DFT results

TaReSi (Ima2), under biaxial strain of +0.5% in the (100) plane by r²SCAN => lattice strain Δd/d_0 of the (100) planes -0.622 %
CHfSiO6 (P1), under biaxial strain of +3% in the (100) plane by GGA-PBEsol => lattice strain Δd/d_0 of the (100) planes -2.044 %
GeSi2O6 (C2), under biaxial strain of +1.5% in the (100) plane by GGA-PBE => lattice strain Δd/d_0 of the (100) planes -0.737 %